DFT results

Crystal; System; Method; Remark; Shortest bond length Co-Co [Å]; Longest bond length Co-Co [Å]; Bond length Co-O (to the adsorbate) [Å]; Bond length Co-C (to the adsorbate) [Å]
clean Co(0001); "surface Co atom (bonded to 9 Co, and to O and C of the adsorbate; 0.1 Å above the adsorbate-free surface's top heavy atom; one of 3 alike) beside intact adsorbed W(CO)6, at a coverage of 1.19/nm²"; r2SCAN+rVV10; at best metastable, as a reacted form is lower; 2.43; 2.52; 2.22; 2.32